Computed values

crystal & space group & functional & heat of formation [eV/atom] \\
\hline
PdBe2B & P-3m1, No. 164 & r2SCAN & 0.0 \\